According to LAK, CoAg (space group P6₃/mmc, no. 194) (remark: doubtful: it includes the strain energy of another functional's geometry) has a formation enthalpy of 0.50 eV/atom.